formula, symmetry, case, functional, remark, result
trigonal Hg2Mg4STe5, "P3m1, No. 156", at 3 GPa, DFT-PBEsol, -, calculated band gap 0.00 eV
ScMnPt2, P4/mmm, -, MS1, -, V/N 15.7 Å³/atom
tetragonal O, "P42/mnm, No. 136", at 6 GPa, DFT (LDA), -, V/N 10.7 Å³/atom
ZrCrSe4, P2/m, -, DFT-HSE06, -, total magnetic moment per atom 0.41 μB per atom
trigonal Al2LuLaO6, "P-3m1, No. 164", -, MS0, doubtful: it includes the strain energy of another functional's geometry, enthalpy of formation -3.34 eV atom⁻¹
hexagonal ordered ZrPtGa0.5Al0.5, "P-6m2, No. 187", +6.75% shear strain between [1-100] and [0001], DFT (LDA), -, mean density of states in a window of roughly ±0.2 eV centred on EF 0.609 states/eV per atom
Ni2AgAl3, P3m1, -, DFT-HSE06, -, calculated band gap 0.00 eV
Fe2Co3Sn, P-3m1, -, MACE-MPA-0 (machine-learned potential), -, polycrystalline shear modulus in the Voigt-Reuss-Hill approximation 78.89 GPa; VRH-averaged elastic modulus E 208.1 GPa; elastic stiffness coefficient c11 330.2 GPa; elastic stiffness coefficient c12 136.0 GPa; elastic stiffness coefficient c13 115.3 GPa; elastic stiffness coefficient c33 330.8 GPa